Calculated properties

Task: estimate the r²SCAN result for a (211) slab of Cu3Au-type La₃In.
Answer: surface energy σ 0.89 J m⁻²

Task: estimate the r2SCAN+rVV10 result for a (041) slab of Ca₅Al₂Sb₆ (space group Pbam).
Answer: surface energy σ 0.72 J m⁻²

Task: estimate the r²SCAN result for a (100) slab of Sm₃GaC (space group Pnma).
Answer: surface energy σ 1.06 J m⁻²

Q: What does r²SCAN give for a (111̄) slab of Ba₂LaRuO₆ (space group C2/m)?
A: The surface energy σ is 0.93 J m⁻².